Li2PbGeS4 (I-42m, tetragonal), uniaxial strain ∥ [001]: -2.4% / DD-r2SCANH / calculated band gap 3.53 eV; vs experimental value: unstrained Li2PbGeS4 (tetragonal, I-42m): band gap = 2.41 eV
Nb2GaC MAX phase (P6_3/mmc, hexagonal) / HSE12 / calculated band gap 0.00 eV